LDA predicts that the (1 1 0) surface of La4SbSe2S in Imma (d_slab = 9.1 Å) has a DOS near E_F (about ±0.2 eV) of 0.413 states/eV per atom.

optPBE-vdW predicts that Ga2Tb in P6/mmm has a DOS near E_F (about ±0.2 eV) of 2.118 states/eV per atom, an avg. Fermi velocity v_F of 1.331 10⁵ m/s, a degree of spin polarisation around E_F of -78.77 % and a highest spin moment of any atom of 5.712 Bohr magnetons.

HSE06 gives the (1 1 0) surface of Ga4NiTi5 in P4/mmm (d_slab = 5.9 Å) (remark: doubtful) a DOS near E_F (about ±0.2 eV) of 0.583 states/eV per atom.

optB88-vdW gives the (1 0 0) surface of VNbB in I4/mmm (d_slab = 4.9 Å) a DOS near E_F (about ±0.2 eV) of 1.057 states/eV per atom.

LDA predicts that the (1 0 0) surface of MoTa3 in I4/mmm (d_slab = 11.5 Å) has a DOS near E_F (about ±0.2 eV) of 1.093 states/eV per atom.

HSE06 gives the (1 0 1) surface of CuCo2Ti2 in P4/mbm (d_slab = 10.5 Å) a DOS near E_F (about ±0.2 eV) of 0.432 states/eV per atom.

PBEsol gives the (0001) surface of Zn2IrGe in P63/mmc (d_slab = 16.4 Å) a DOS near E_F (about ±0.2 eV) of 0.208 states/eV per atom.

HSE06 predicts that the (0 1 0) surface of GaIrYLa in Amm2 (d_slab = 10.4 Å) has a DOS near E_F (about ±0.2 eV) of 0.600 states/eV per atom.